beta-Ca | r2SCAN | magnetization M 0.00 Bohr magnetons per atom
orthorhombic ScAl2N3 (Cmc2_1) | r2SCAN | magnetization M 0.00 Bohr magnetons per atom
GdNiZnGa3 (Cmcm) | r2SCAN+rVV10 | magnetization M 0.00 Bohr magnetons per atom
triclinic (S4Br2)(BBr3)2 (P1) | r2SCAN+D4 | magnetization M 0.00 Bohr magnetons per atom
trigonal Lu2HgTe4 (P-3m1) | r2SCAN+rVV10 | magnetization M 0.00 Bohr magnetons per atom
hexagonal Nb2SnB2 (P-6m2) | PBE | magnetization M 0.00 Bohr magnetons per atom
orthorhombic CrSiO3 (Pmma) | r2SCAN+U | magnetization M 0.00 Bohr magnetons per atom
KPF6 (R-3) | r2SCAN | magnetization M 0.00 Bohr magnetons per atom